* 2H-MoS2 (P63/mmc), Se on S's site next to a vacancy of Mo: HSE06 (remark: Se_S–v_Mo(-3) may not be converged) total magnetisation (charge state -3) 1 μ_B